Computed values

According to PBEsol ΔSCF on r²SCAN+rVV10 geometries, a surface Zr atom (bonded to 6 O, and to N of the adsorbate; 1.5 Å below the adsorbate-free surface's top heavy atom) beside intact adsorbed trisilylamine on hydroxylated m-ZrO2(-111) slab with 4.5 bridge-bonded OH per nm² of surface (adsorbed at an areal density of 0.75/nm²) (remark: its lab check passed, but had no case like this; less sure for a transition metal in a compound) has a Zr 3d5/2 core-level shift with respect to the substrate line of -0.01 eV.